TASK on r2SCAN+rVV10 geometries run on heavily Cd-doped γ-InSe (R3m), [Cd] = 3.4×10²⁰ cm⁻³ (2% of In sites), bulk, neutral dopants in a periodic supercell, site with 3 Se and 1 In neighbors above the layer midplane (along z), pristine r2SCAN+rVV10 lattice constants, 3m site symmetry, SOC neglected (remark: not checked against measurements; another form is close in energy, and other methods may prefer it) finished: number of free holes contributed by each dopant atom = 1
HSE06 on r2SCAN geometries run on germanium (space group Fd-3m) with a substitutional cadmium concentration of 1.4×10²¹ atoms/cm³ (3.12 at.%), periodic dopants in charge state q = 0, undoped lattice parameters from r2SCAN, w/o SOC, CB edge taken as Ec(L) (remark: not checked against measurements) finished: number of free holes contributed by each dopant atom = 2
TASK on r2SCAN geometries run on germanium (space group Fd-3m) with a substitutional beryllium concentration of 1.4×10²¹ atoms/cm³ (3.12 at.%), periodic dopants in charge state q = 0, undoped lattice parameters from r2SCAN, w/o SOC, CB edge taken as Ec(L) (remark: not checked against measurements) finished: number of free holes contributed by each dopant atom = 2
r2SCAN meta-GGA run on Si3Ge (P-4m2) with Tl on 6.25% of the Ge sites (7.5×10²⁰ cm⁻³), ordered alloy, periodic array of neutral dopants, at the undoped r2SCAN lattice, no spin-orbit coupling (remark: not checked against measurements) finished: number of free holes contributed by each dopant atom = 1
TASK on r2SCAN geometries run on heavily doped ZnTe (F-43m) with 1.56% substitution of Te by As ([As] = 2.8×10²⁰ cm⁻³), neutral dopant repeated periodically, cell clamped at the dopant-free r2SCAN+rVV10 lattice, SO coupling ignored (remark: not checked against measurements) finished: number of free holes contributed by each dopant atom = 1
r2SCAN meta-GGA run on ZnSe (F-43m) with P on 3.12% of the Se sites (6.9×10²⁰ cm⁻³), periodic array of neutral dopants, at the undoped r2SCAN lattice, no spin-orbit coupling (remark: not checked against measurements) finished: number of free holes contributed by each dopant atom = 1
LAK on r2SCAN geometries run on Zn-doped InAlP2 (P-4m2, 1.4×10²¹ cm⁻³, 12.5% of In sites substituted), ordered alloy, neutral dopants in a periodic supercell, undoped r2SCAN lattice parameters, without SOC (remark: not checked against measurements) finished: number of free holes contributed by each dopant atom = 1
r2SCAN meta-GGA run on heavily doped AlSb (F-43m) with 1.56% substitution of Sb by Ge ([Ge] = 2.7×10²⁰ cm⁻³), neutral dopant repeated periodically, cell clamped at the dopant-free r2SCAN+rVV10 lattice, SO coupling ignored (remark: not checked against measurements) finished: number of free holes contributed by each dopant atom = 1
LAK on r2SCAN geometries run on InAlP2 (P-4m2) with Zn on 3.12% of the In sites (3.4×10²⁰ cm⁻³), ordered alloy, periodic array of neutral dopants, at the undoped r2SCAN lattice, no spin-orbit coupling (remark: not checked against measurements) finished: number of free holes contributed by each dopant atom = 1
r2SCAN meta-GGA run on heavily doped InP (F-43m) with 3.12% substitution of In by Ca ([Ca] = 6.1×10²⁰ cm⁻³), neutral dopant repeated periodically, cell clamped at the dopant-free r2SCAN+rVV10 lattice, SO coupling ignored (remark: not checked against measurements) finished: number of free holes contributed by each dopant atom = 1
HSE06 on r2SCAN geometries run on heavily doped AlSb (F-43m) with 3.12% substitution of Sb by Si ([Si] = 5.4×10²⁰ cm⁻³), neutral dopant repeated periodically, cell clamped at the dopant-free r2SCAN+rVV10 lattice, SO coupling ignored (remark: not checked against measurements) finished: number of free holes contributed by each dopant atom = 1, theoretical undoped band-gap energy Eg0 = 1.739 eV
r2SCAN meta-GGA run on C-doped GaAlAs2 (P-4m2, 1.56% of As sites substituted, 3.4×10²⁰ cm⁻³), ordered alloy, neutral dopants in a periodic supercell, undoped r2SCAN lattice parameters, without SOC (remark: not checked against measurements) finished: number of free holes contributed by each dopant atom = 1
r2SCAN meta-GGA run on heavily doped GaSb (F-43m) with 1.56% substitution of Sb by Si ([Si] = 2.7×10²⁰ cm⁻³), neutral dopant repeated periodically, cell clamped at the dopant-free r2SCAN+rVV10 lattice, SO coupling ignored (remark: not checked against measurements) finished: number of free holes contributed by each dopant atom = 1
TASK on r2SCAN geometries run on heavily doped AlAs (F-43m) with 1.56% substitution of As by C ([C] = 3.4×10²⁰ cm⁻³), periodic dopants in the neutral charge state, lattice vectors of the r2SCAN-relaxed undoped host, spin-orbit effects omitted (remark: not checked against measurements) finished: number of free holes contributed by each dopant atom = 1
TASK on r2SCAN+rVV10 geometries run on heavily P-doped γ-InSe (R3m), [P] = 5.3×10²⁰ cm⁻³ (3.12% of Se sites), bulk layered material, dopants in the neutral charge state, periodically repeated, on the site beside 3 In below the midplane of its layer (along z), pristine-host r2SCAN+rVV10 cell, 3m point symmetry, without SOC (remark: not checked against measurements; another form is close in energy, and other methods may prefer it) finished: number of free holes contributed by each dopant atom = 1
LAK on r2SCAN geometries run on diamond (Fd-3m structure) in which boron substitutes for 3.12% of the carbon atoms (5.5×10²¹ impurities per cubic centimeter), periodic dopants in the neutral charge state, lattice vectors of the r2SCAN-relaxed undoped host, spin-orbit effects omitted (remark: not checked against measurements) finished: number of free holes contributed by each dopant atom = 1
TASK on r2SCAN geometries run on ZnSe (F-43m) with As on 3.12% of the Se sites (6.9×10²⁰ cm⁻³), periodic array of neutral dopants, at the undoped r2SCAN lattice, no spin-orbit coupling (remark: not checked against measurements) finished: number of free holes contributed by each dopant atom = 1
r2SCAN meta-GGA run on heavily doped GaAs (F-43m) with 1.56% substitution of Ga by Ca ([Ca] = 3.4×10²⁰ cm⁻³), periodic dopants in the neutral charge state, lattice vectors of the r2SCAN-relaxed undoped host, spin-orbit effects omitted (remark: not checked against measurements) finished: number of free holes contributed by each dopant atom = 1
LAK on r2SCAN geometries run on C-doped BAs (F-43m, 6.25% of As sites substituted, 2.3×10²¹ cm⁻³), periodic dopants in the neutral charge state, lattice vectors of the r2SCAN-relaxed undoped host, spin-orbit effects omitted (remark: not checked against measurements) finished: number of free holes contributed by each dopant atom = 1